First-principles data

formula; symmetry; method; remark; mixing energy relative to Cu4Ge and Cu4Sn in the P4/nbm structure [meV per atom]
Cu8SnGe; P422; PBEsol; doubtful: the cell and its end members may not have kept one structure; 16.93